DFT results

Within r²SCAN, H interstitial at the Ga-core 30° Shockley partial dislocation in gallium(III) antimonide (F-43m) (Burgers vector 1/6⟨112⟩, line along ⟨110⟩, glide plane (111), core structure: glide set, with its core atoms paired along the line, one defect per 17.3 Å of line) is found to have a distance from H to its nearest atom (at the core, charge +1) of 1.73 Å, a Löwdin charge of H (at the core, charge +1) of -0.12 e, a distance of its best site from the core's centre (charge +1) of 0.6 Å and an excess Voronoi volume of its best site in the clean core (charge +1) of -1.3 %. Within r²SCAN, H interstitial at the In core of the perfect 60° dislocation in indium monophosphide (F-43m) (Burgers vector 1/2⟨110⟩, line along ⟨110⟩, glide plane (111), core structure: glide set, with a 5/7 ring and a single period, one defect per 16.7 Å of line) is found to have a distance from H to its nearest atom (at the core, charge +1) of 1.43 Å, a Löwdin charge of H (at the core, charge +1) of 0.01 e, a distance of its best site from the core's centre (charge +1) of 3.1 Å and an excess Voronoi volume of its best site in the clean core (charge +1) of 7.9 %.